Calculated properties

According to HSEsol, the point defect As_{Se} in Cu₂HgSnSeTe₃ (Cm) (1 in 4) has an average DOS within approximately ±0.4 eV of the Fermi level of 0.201 states/eV per atom.